Computed values

Q: What does HISS+SOC give for Cs2RbAuC4N4 (space group Cc)?
A: The mean atomic volume is 24.8 Å^3/atom.